crystal & symmetry & functional & largest atomic moment [μB] & magnetisation [T] \\
\hline
Na2MnO2 (sodium manganese oxide) & P-1, No. 2 & r2SCAN meta-GGA & 3.67 & 0.00 \\